r2SCAN+rVV10 run on TiO2(001) (anatase, hydroxylated, terminal OH at 4.7 nm⁻²), surface Ti atom (bonded to 5 O, and to N of the adsorbate; 1.6 Å below the adsorbate-free surface's top heavy atom) beside intact adsorbed 1,2,4-triazole, θ = 0.78 nm⁻² (remark: the real surface's full reconstruction is left out) finished: d_min(Ti–O) = 1.85 Å, largest bonded Ti–O distance = 2.02 Å, interatomic distance of the Ti-N bond (substrate to adsorbate) = 2.22 Å